We ran LDA on FLaTe (space group P-6m2) (remark: without LO-TO splitting) and found that its top optical phonon is 277 cm⁻¹.
We ran r2SCAN on Na3Se4Ta (space group I-42m) and found that its lowest optical phonon at the zone centre (negative if imaginary) is 34.06 cm⁻¹, its mean electronic relative permittivity is 3.594, its long-wavelength refractive index (mean over directions) is 1.896 and its birefringence (extraordinary less ordinary index) is -0.015.